bare, unpassivated (001) surface of the C54 polymorph of TiSi2, F atom (bonded to Si and Ti of the surface; one of 2 alike) of reacted octafluorocyclobutane (split into F (on Ti), C4F5 (on Ti) and 2 × F (on Si and Ti)), coverage 0.64 per nm² by PBEsol ΔSCF on r2SCAN+rVV10 geometries (remark: its lab check passed, but had no case like this; the thin slab distorts; the surface is metastable, as it has a lower form; other products may be lower) -> F 1s core-level binding energy relative to E_F (calibrated against one experimental peak) 685.19 eV